Compound	Space group	System	observed	Theory	Remark	Result
MnNbP	#62	(010) slab, 7.1 Å thick film	-	RPBE	-	density of states within about 0.2 eV of the Fermi energy 0.869 states/eV per atom; spin polarization P close to the Fermi level -16.55 %; highest spin magnetic moment among all atomic sites 2.873 Bohr magnetons
wurtzite ZnS	#186	(11-20) slab, 7.7 Å thick film	ZnS (phase not stated): ionisation energy = 7.5 eV	HSE06@PBE	-	ionization potential (IP) 7.05 eV
Co2MgS4	#227	I(S), 1/16 substitution	-	DFT-HSE06	doubtful: the step to a band edge, which was taken from another method's bands, may not hold here	calculated ε(lowest unoccupied) − ε(highest occupied) 0.000 eV
15R-SiC	#160	neutral V(C) (site 5 of 5), 70 atoms per supercell	-	DFT-PBEsol	-	net magnetic moment of the simulation cell (spin only) 2 Bohr magnetons; highest spin magnetic moment among all atomic sites 0.092 Bohr magnetons
VNbTaN3	#156	neutral vanadium on the tantalum site, 24 atoms per supercell	-	SCAN	-	density of states within about 0.4 eV of the Fermi energy 0.124 states/eV per atom
ordered Hf0.2Zr0.8N	#12	C(N) (site 2 of 3), 1/15 substitution	-	MS2	doubtful: it includes the strain energy of another functional's geometry	substitution energy 1.59 eV
InGaSe2	P-3m1	sheet, 1 layer	-	DFT (LDA)	doubtful	ionization potential (IP) 6.22 eV
Fe2GdGe2	#139	(100) slab, 6.0 Å thick film	-	DFT-PBEsol	-	workfunction 3.99 eV
Al3CoTi2	#99	(110) slab, 8.2 Å thick film	-	DFT-r2SCAN	doubtful: it includes the strain energy of another functional's geometry	specific surface energy 1.73 J/m2
Ga3InCu4O8	#10	Hg(Cu) (site 1 of 2), 1/8 substitution	-	PET-OMat-S (machine-learned potential)	-	substitution energy 1.45 eV
PtCoSi2	#4	(001) slab, 9.4 Å thick film	-	DFT-PBE	-	specific surface energy 1.15 J/m2
Al2Co2Ti	#107	Ge(Al) (8-fold site), doped with 25% germanium	-	DFT-PBEsol	-	density of states within about 0.4 eV of the Fermi energy 0.777 states/eV per atom; spin polarization P close to the Fermi level 5.73 %; net magnetic moment of the simulation cell (spin only) 1.005 Bohr magnetons; highest spin magnetic moment among all atomic sites 0.246 Bohr magnetons
CrB-type NiB	-	(100) slab, 5.8 Å thick film	-	BLYP	-	density of states within about 0.2 eV of the Fermi energy 0.408 states/eV per atom
AuLa	#63	(010) slab, 22.7 Å thick film	-	DFT-PBEsol	-	⟨dNN⟩ 3.096 Å; vertical distance between the film's topmost and bottommost nuclei 20.08 Å; shortest interatomic contact 3.027 Å
Mo6GaAl	Pm-3	neutral Al vacancy, 32-atom cell	-	DFT-PBEsol	doubtful: the average over energy may be far from the value at the Fermi level itself, and can even change the other way	density of states within about 0.4 eV of the Fermi energy 0.457 states/eV per atom
Co2FeMn	#99	(110) slab, 3.4 Å thick film	-	DFT (LDA)	-	net spin moment 2.35 μ_B/atom
B1 ScN	-	(110) slab, 9.6 Å thick film	-	DFT (LDA)	doubtful: it includes the strain energy of another functional's geometry	specific surface energy 2.99 J/m2
MgCd3Zn2Te6	P3m1	neutral Zn vacancy (site 2 of 2), 36-atom cell	-	DFT-PBEsol	-	mean radial displacement of the defect's first coordination shell (positive outward) -0.076 Å; largest displacement of a host atom 0.439 Å
NiPtCoFe	#25	-	-	PET-OMat-S (machine-learned potential)	-	bulk modulus 177 GPa
TaTiSi4	#5	Zr(Ti), 1/5 substitution	-	DFT-r2SCAN	-	substitution energy 0.00 eV
TiSi	Cmmm	(010) surface, 10.5 Å film	-	DFT-PBE	-	density of states within about 0.2 eV of the Fermi energy 0.719 states/eV per atom
GeO	#129	2D form, 5 ML	-	r²SCAN+rVV10	-	ionization potential (IP) 5.04 eV
alpha-MoSi2	I4/mmm	-	-	DFT-PBEsol	-	density of states within about 0.4 eV of the Fermi energy 0.120 states/eV per atom
TiZr2S3Se3	#146	2D form, 1L	-	PBE+D3(BJ)	-	⟨dNN⟩ 2.513 Å; out-of-plane distance between the outermost atoms 3.021 Å; unit-cell parameter a 6.270 Å
ordered Mg0.5Zn0.5O	#156	(11-20) slab, 6.6 Å thick film	-	PBE0@PBE	-	conduction band minimum below the vacuum level 3.01 eV
CoFe2Mn	#99	(110) slab, 8.0 Å thick film	-	DFT-PBE	-	⟨dNN⟩ 2.418 Å; vertical distance between the film's topmost and bottommost nuclei 6.144 Å; shortest interatomic contact 2.373 Å
IrLaP	#109	(110) slab, 5.8 Å thick film	-	DFT-PBEsol	-	⟨dNN⟩ 2.499 Å; vertical distance between the film's topmost and bottommost nuclei 4.164 Å; shortest interatomic contact 2.265 Å
rutile VO2	#136	Sb(V), 1/8 substitution	-	DFT-PBE	doubtful: it includes the strain energy of another functional's geometry	substitution energy 4.48 eV
AuPd	#129	(100) slab, 5.7 Å thick film	-	DFT-PBE	-	specific surface energy 1.16 J/m2
hexagonal NbB2	-	Ta(Nb), +1.2% biaxial strain in the (0001) plane, 1/8 doping	-	TPSS	doubtful: it includes the strain energy of another functional's geometry	substitution energy 0.09 eV
ordered CdTe0.5Se0.5	#115	-	-	DFT (LDA)	-	atomic volume 30.1 Å3/atom
Al2AsBi	#160	(11-20) slab, 4.3 Å thick film	-	DFT-PBEsol	-	conduction band minimum below the vacuum level 3.40 eV